| Compound | System | Theory | Remark | log10(k_des/s⁻¹) for molecular desorption at 250 °C |
|---|---|---|---|---|
| amorphous SiO2 with 4.1 OH per nm² | MoOF4 adsorbed on a full inhibitor layer of (dimethylamino)trimethylsilane (bound by SiMe3(NMe2) + H* → SiC3H9* + C2H7N; 2.8 per nm²), 1.45 nm² cell | transition-state theory on r2SCAN+rVV10 | not checked against measurements; one patch of a glass that a learned potential made; the slab has a lower form; with estimated vibrations | 12.4 |